rigid-ion Morse (force field) predicts that Ti₂SrBaO₆ [Fm-3m] (remark: doubtful) has a relative energy E_rel (reference: Pmm2 ordering) of 5.664 meV atom⁻¹.

PBEsol predicts that cubic double perovskite TaBa₂ScO₆ (P4/mmm order with 100% unlike pairs) has a relative energy E_rel (reference: Pmm2 ordering) of -57.97 meV atom⁻¹.

PET-OMat-S+D3(BJ) (machine-learned potential) predicts that W₂S₃Se [Pmn2₁] has a relative energy E_rel (reference: Pmm2 ordering) of -2.676 meV atom⁻¹.

GFN1-xTB (tight binding) gives Mo₂S₃Se [P2₁/m] (remark: doubtful: it relaxed to a cell whose proportions differ from the given one's by over 8%) a relative energy E_rel (reference: Pmm2 ordering) of 6.098 meV atom⁻¹.